Ir3Ge5 (P21/c)
functional: HSE06 hybrid DFT
theoretical minimum direct band gap: 0.95 eV
bandgap calculated with spin–orbit coupling (SOC): 0.82 eV

Cs4HfO4 (P21/c)
functional: r2SCAN meta-GGA
ρ: 5.39 g/cm^3
E_compound − E_competing phases: -55 meV/atom
E_coh: 4.50 eV atom⁻¹

ZnIn2SnO6 (R3)
functional: r2SCAN meta-GGA
V/N: 12 Å^3/atom

ordered Cd0.8Zn0.2O (I-4)
functional: r2SCAN meta-GGA
compression modulus: 115 GPa

ordered ZnTe0.5Se0.5 (P-4m2)
functional: HSE06 hybrid DFT
theoretical minimum direct band gap: 1.95 eV
observed: ZnTe0.5Se0.5 (alloy, F-43m): band gap 2.3 eV

(211)-oriented spinel MgCo2O4 surface, treated as non-magnetic
functional: r2SCAN meta-GGA
remark: may be polar
surface formation energy: 2.4 J/m^2

low-temperature covellite (CuS)
functional: r2SCAN, with independent particles
film extinction coefficient at 365 nm: 0.68
film n at 365 nm: 2.08

Bi3SbTe6 (P21/m)
functional: HSE06 hybrid DFT
V/N: 36 Å^3/atom

K2Zn3SiAs4 (C222)
functional: r2SCAN meta-GGA
ρ: 4.28 g/cm^3
E_compound − E_competing phases: 30 meV/atom
E_coh: 2.67 eV atom⁻¹

K2Ce2Se5 (Cmce)
functional: HSE06 hybrid DFT
theoretical minimum direct band gap: 1.15 eV

Sc3Ti5N8 (R-3m)
functional: r2SCAN meta-GGA
phonon-limited resistivity at 300 K along the most conductive direction (r2SCAN): 22.91 μΩ-cm
resistivity ratio of the least conductive to the most conductive direction at the r2SCAN level: 1.04
electrical resistivity due to phonon scattering at 77 K, calculated with Ziman's formula and the r2SCAN functional: 1.81 μΩ-cm
temperature coefficient of the phonon-limited resistivity at 300 K in r2SCAN: 0.452 % per K
Drude relaxation time at 300 K (r2SCAN): 7.6 fs
r2SCAN plasma frequency: 5.26 eV

Tc2Al (I4/mmm), wavelength: 350, thickness: 10
functional: PBEsol, from the optical spectrum
plasma frequency ωp of the free electrons: 4.93 eV

(213)-oriented ZnIn2SnSb4 surface (I-42m)
functional: r2SCAN+rVV10
remark: may be polar
surface formation energy: 0.7 J/m^2

(211)-oriented Na3TeF surface (Pm-3m)
functional: r2SCAN meta-GGA
surface formation energy: 0.5 J/m^2

Sc3Si2 (P4/mbm)
functional: r2SCAN meta-GGA
V/N: 19 Å^3/atom

(10-10)-oriented Hf2GaN surface (P63/mmc)
functional: r2SCAN meta-GGA
surface formation energy: 1.7 J/m^2